1. CoCs<sub>2</sub>SiO<sub>4</sub> (space group Cmc2<sub>1</sub>): r²SCAN+U and HSE06 static dielectric constant ε<sub>0</sub> 7.9